TiRh4Zn2Ge (P4/mmm) / DFT-PBEsol / mean density of states in a window of roughly ±0.2 eV centred on E_F 0.301 states/eV per atom / isotropic shear modulus μ (Hill approximation) 75.98 GPa / E_Hill 204.2 GPa / second-order elastic constant C11 328.9 GPa / second-order elastic constant C12 133.2 GPa / second-order elastic constant C13 195.0 GPa
SrHg₂InBi (#12), +2% biaxial strain parallel to (010) / LAK / mean density of states in a window of roughly ±0.2 eV centred on E_F 0.234 states/eV per atom
CoCu₃Al₆ (#156), -1.5% strain applied along the [1-100] axis / TPSS / mean density of states in a window of roughly ±0.2 eV centred on E_F 0.193 states/eV per atom
AgNiS₂ (#194) / DFT-PBEsol (remark: doubtful) / mean density of states in a window of roughly ±0.2 eV centred on E_F 0.607 states/eV per atom
Ta2WMo6 (C2/m), +2% uniaxial strain along [001] / hybrid DFT (HSE06) / mean density of states in a window of roughly ±0.2 eV centred on E_F 0.386 states/eV per atom / strain energy 5.862 meV atom⁻¹ / uniaxial stress σ (positive in tension) 6.040 GPa
Hf3TiTe8, sheet / DFT (r2SCAN) / mean density of states in a window of roughly ±0.2 eV centred on E_F 0.263 states/eV per atom
Ti₂SnSe₆ (#162), at the lattice parameters of Hf₂SnSe₆ / DFT (LDA) / mean density of states in a window of roughly ±0.2 eV centred on E_F 0.454 states/eV per atom
La₂AuAgSi₂ (#187) / DFT (r2SCAN) / mean density of states in a window of roughly ±0.2 eV centred on E_F 0.428 states/eV per atom
Pd₃TeSSe₄ (#156), +0.5% biaxial strain parallel to (0001) / r²SCAN-L / mean density of states in a window of roughly ±0.2 eV centred on E_F 0.436 states/eV per atom
Mn₅Ni (#38) / r²SCAN-L / mean density of states in a window of roughly ±0.2 eV centred on E_F 1.328 states/eV per atom
hexagonal close-packed Zn / hybrid DFT (HSE06) (remark: doubtful: the k-mesh, or the interpolation on it, may be too coarse) / mean density of states in a window of roughly ±0.2 eV centred on E_F 0.190 states/eV per atom / average band velocity magnitude at E_F 14.68 10⁵ m/s
TiPt₂S₂Se₄ (#156), at the lattice parameters of ZrPt₂S₂Se₄ / vdW-DF / mean density of states in a window of roughly ±0.2 eV centred on E_F 0.234 states/eV per atom